Within HSE12s, a (001) slab of Ca2ScO3 (approx. thickness: 10 Å, orientation: {110} (parent cubic basis), substitution: Mg for outermost Ca) is found to have a calculated band gap Eg of 0.00 eV. MgCN2 (I-42d) was studied in HSE06, where its calculated band gap Eg equals 5.43 eV. Within PBEsol+D3, Al3GaPAs3 (Cm) is found to have a calculated band gap Eg of 1.34 eV. Within HISS, the (110) facet of LiTaCoAl (F-43m) (8.3 Å thick film) is found to have a calculated band gap Eg of 0.00 eV. Within HISS, the (100) facet of Ni4Zn3Ge (I4/mmm) (7.7 Å thick film) is found to have a calculated band gap Eg of 0.00 eV. Within HISS, the (101) surface of Hf3Ru2Pd (P4/mmm) (12.1 Å film) is found to have a calculated band gap Eg of 0.00 eV. Within HSE06, Hf2PtSi3 (Fmmm) is found to have a calculated band gap Eg of 0.00 eV. Within HSE06, the (010) surface of Hf2TiN (Immm) (4.1 Å film) is found to have a calculated band gap Eg of 0.00 eV. Within r2SCAN, the (100) facet of Ag2SiSe3 (Cmc21) (12.0 Å thick film) is found to have a calculated band gap Eg of 1.59 eV. A nanosheet of HfZrTiS6 (Cm) (N = 2 layers) was studied in HSE12s (remark: doubtful: the run may have ended in a false, metastable or unconverged electronic or spin state), where its calculated band gap Eg equals 1.47 eV. LaAg2Zn2 (I4/mmm) was studied in HSE06, where its calculated band gap Eg equals 0.00 eV. Within HSE06, Cd8SO4SeTe2 (Pm) is found to have a calculated band gap Eg of 0.00 eV. The (100) surface of BaPtNiAl5 (Imm2) (10.3 Å film) was studied in HSE06, where its calculated band gap Eg equals 0.00 eV. Within HSE06, the (101) facet of Nb4GaGe (P4/mcc) (4.0 Å thick film) is found to have a calculated band gap Eg of 0.00 eV. Nb4WAl (C2/m) was studied in HSE06, where its calculated band gap Eg equals 0.00 eV. A (110) slab of Ti2NbSb (about 10 Å thick, orientation given in the ordered crystal's axes, with bismuth in place of the outermost antimony) was studied in HSE06, where its calculated band gap Eg equals 0.00 eV. The (11-20) facet of CoAuIn (P3m1) (8.9 Å thick film) was studied in r2SCAN, where its calculated band gap Eg equals 0.00 eV. Sr2Pt4Si3 (I-4m2) was studied in r²SCAN+D3(BJ)-ATM, where its calculated band gap Eg equals 0.00 eV. Within HSEsol, Ni6TiSi2Ge2 (Amm2) is found to have a calculated band gap Eg of 0.00 eV. Within HSE06, the (110) surface of V5Pd7 (C2/m) (10.3 Å film) is found to have a calculated band gap Eg of 0.00 eV. TaTiNi10 (C2/m) was studied in SOGGA, where its calculated band gap Eg equals 0.00 eV. A (11-20) slab of LaAg2Zn (about 11 Å thick, orientation given in the ordered crystal's axes, with copper in place of the outermost silver) was studied in PBEsol, where its calculated band gap Eg equals 0.00 eV. Within HSE06, the (010) facet of Ba2SiO2S2 (P21/m) (15.1 Å thick film) is found to have a calculated band gap Eg of 4.41 eV. Within HSE06, the (001) facet of Sr2AlO4 (I4/mmm) (18.7 Å thick film) is found to have a calculated band gap Eg of 0.00 eV. Ta2RuNiSi2 (R3m) was studied in HISS, where its calculated band gap Eg equals 1.40 eV. Nb2IrPdSi2 (Pmc21) was studied in HSE06, where its calculated band gap Eg equals 0.00 eV. La2Zr3Zn2 (R3m) was studied in HSE06, where its calculated band gap Eg equals 0.00 eV. Sc6Zr2Ag (P-62m) was studied in HSE06, where its calculated band gap Eg equals 0.00 eV. Within PBEsol, the (10-10) facet of Ru4Pt (P63/mmc) (7.0 Å thick film) is found to have a calculated band gap Eg of 0.00 eV. Within HSE06, a (100) film of Fe4Pd4Ni5 (about 9 Å thick (on the ordered crystal's own axes), with Pt for the outermost Fe) is found to have a calculated band gap Eg of 0.00 eV. Within HSE12s, the (100) facet of HfFe4Ge2 (P42/mnm) (10.4 Å thick film) is found to have a calculated band gap Eg of 0.00 eV. The (100) surface of Ca2Hf3O8 (C2/m) (15.7 Å film) was studied in HSEsol, where its calculated band gap Eg equals 4.57 eV.